DFT results

[DFT-r2SCAN] monoclinic Al4SiGe3P4 (Cm, #8), (001) biaxial strain, ε = +2% (remark: doubtful): static dielectric constant = 11.4
[DFT-PBEsol] orthorhombic Mg3MoP4 (Pmn2_1, #31): atomic volume = 23.4 Å3/atom